First-principles data

HfN4Ti3 (space group R-3m), ε_[0001] = -1%, uniaxial
functional: DFT-r2SCAN
density of states within about 0.2 eV of the Fermi level: 0.376 states/eV per atom
energy relative to the unstrained cell: 1.353 meV/atom
uniaxial stress, positive in tension: -4.114 GPa